the gas-phase reaction Zr(OMe)3(OEt) → Zr(OH)(OMe)3 + C2H4 by ωB97M(2)//PBE0-D3(BJ) (remark: not checked against measurements) -> enthalpy of activation at 298 K (one step) 276.2 kJ mol⁻¹